DFT results

Within GGA-PBEsol, the (110) surface of TiTa2Mo3 [P4/mmm] (9.0 Å film) is found to have a γ<sub>surf</sub> of 2.7 J m⁻².
The (010) surface of Pt5Ag [Cmmm] (11.8 Å film) was studied in EAM (force field), where its γ<sub>surf</sub> equals 2.5 J m⁻².
The (110) surface of Rb2MgCdF6 [Fm-3m] (9.0 Å film) was studied in GGA-PBEsol, where its γ<sub>surf</sub> equals 0.8 J m⁻².
Within HSE, PdAuBi<sub>4</sub> (010) [P2<sub>1</sub>/c] (10.2 Å film) (remark: doubtful: it includes the strain energy of another functional's geometry) is found to have a γ<sub>surf</sub> of 0.3 J m⁻².
The (010) surface of brookite (titania) (9.2 Å film) was studied in SCAN (remark: doubtful: it includes the strain energy of another functional's geometry), where its γ<sub>surf</sub> equals 1.2 J m⁻². As measured, TiO2 (brookite, Pbca) has a mean surface energy of 1 J/m² (calorimetry).
IrPt<sub>2</sub> (10-10) [P-3m1] (16.7 Å film) was studied in LDA (remark: doubtful: it includes the strain energy of another functional's geometry), where its γ<sub>surf</sub> equals 2.5 J m⁻².
Within HSE, InGaS<sub>2</sub> (010) [P2<sub>1</sub>/m] (7.3 Å film) is found to have a γ<sub>surf</sub> of 0.2 J m⁻².
CdZnSe<sub>2</sub> (11-20) [R3m] (10.3 Å film) was studied in Stillinger-Weber (force field), where its γ<sub>surf</sub> equals 0.8 J m⁻².
The (110) surface of Rh4Co [I4/m] (8.3 Å film) was studied in r²SCAN, where its γ<sub>surf</sub> equals 2.7 J m⁻².
Sn<sub>5</sub>As<sub>4</sub>P (100) [I4/mmm] (8.0 Å film) was studied in PET-MAD-S 1.6 (machine-learned potential), where its γ<sub>surf</sub> equals 0.5 J m⁻².
The (11-20) surface of LiCl [P63/mmc] (10.6 Å film) was studied in HSE, where its γ<sub>surf</sub> equals 0.1 J m⁻².
Within LDA, the (110) surface of Pd8In [I4/mmm] (11.8 Å film) (remark: doubtful: it includes the strain energy of another functional's geometry) is found to have a γ<sub>surf</sub> of 2.2 J m⁻².
Within rMS-RPBEl, Zr<sub>3</sub>RuRh<sub>2</sub> (10-10) [P-3m1] (15.9 Å film) (remark: doubtful: it includes the strain energy of another functional's geometry) is found to have a γ<sub>surf</sub> of 1.7 J m⁻².
Within PBEsol+D3(BJ), InAlTe<sub>3</sub> (010) [Cc] (19.3 Å film) (remark: doubtful: it includes the strain energy of another functional's geometry) is found to have a γ<sub>surf</sub> of 0.6 J m⁻².
Within GGA-PBEsol, the (11-20) surface of Cs5CuBi2 [R-3m] (16.1 Å film) is found to have a γ<sub>surf</sub> of 0.2 J m⁻².
Hg<sub>3</sub>Zn<sub>2</sub>Te<sub>5</sub> (11-20) [R3m] (6.7 Å film) was studied in r²SCAN, where its γ<sub>surf</sub> equals 0.2 J m⁻².